Simulation summary

With LDA, we obtain for CsCl-type MnRh a density of states within about 0.4 eV of the Fermi level of 0.873 states/eV per atom, a spin polarisation near the Fermi level of 54.47 % and a largest spin moment on one atom of 3.241 μB. In the lab, MnRh (tetragonal CuAu (L1_0) type, P4/mmm) shows an ordered moment of 2.3 μB (for Mn, 77 K, neutron diffraction).

With r²SCAN, we obtain for a (110) slab of MgIrZn (t ≈ 9 Å, outermost Mg atoms replaced with In) a density of states within about 0.2 eV of the Fermi level of 0.520 states/eV per atom.

With mBEEF, we obtain for the (0001) surface of Sc3S2 (space group R-3c) (8.8 Å film) a density of states within about 0.2 eV of the Fermi level of 1.078 states/eV per atom.

With vdW-DF2, we obtain for the (100) face of Be₂SnGeP₄ (space group I-4, tetragonal) (5.3 Å slab) (remark: doubtful: the cells may differ in a second way, such as a distortion that only some of them made, so their differences needn't come from the stated change) an electron affinity of 4.80 eV.

With r²SCAN, we obtain for the (10-10) face of LaVN₂ (space group P3₁21, trigonal) (11.2 Å slab) a density of states within about 0.2 eV of the Fermi level of 0.341 states/eV per atom, a spin polarisation near the Fermi level of 55.44 % and a largest spin moment on one atom of 1.296 μB.

Calculations on neutral hydrogen at an interstitial site (Hᵢ) in Ba₂F₂BrI (space group P4mm, tetragonal) (24-atom simulation cell) with PBEsol (remark: doubtful: two programs disagree under PBEsol) yield a largest spin moment on one atom of 0.582 μB.

With BEEF-vdW, we obtain for the (11-20) face of BeZn₂SeTe₂ (space group P3m1, trigonal) (6.1 Å slab) an ionization potential of 5.76 eV.

Calculations on a neutral B-on-C antisite (site 2 of 2) in LaYBC2 (space group I4mm) (25-atom cell, from the pure elements) with HSE06 (remark: doubtful: it includes the strain energy of another functional's geometry) yield a formation energy of 0.35 eV.